Simulation summary

According to r2SCAN, molybdenum (Mo) (Im-3m, No. 229) (in tension along [111], other stresses relaxed) has a spacing of the Mo-Mo neighbours stretched most by the load at 12.5% strain in tension of 3.070 Å, a spacing of the Mo-Mo neighbours stretched most by the load at 15% strain in tension of 3.139 Å, a spacing of the Mo-Mo neighbours stretched most by the load at 17.5% strain in tension of 3.207 Å and a spacing of the Mo-Mo neighbours stretched most by the load at 20% strain in tension of 3.275 Å.